AuSnBi [R-3m] | r²SCAN (remark: doubtful: it includes the strain energy of another functional's geometry) | energy relative to the I4mm phase -59.53 meV/atom
HfTiAg [P4/nmm] | WC (remark: doubtful: it includes the strain energy of another functional's geometry) | energy relative to the I4mm phase 82.08 meV/atom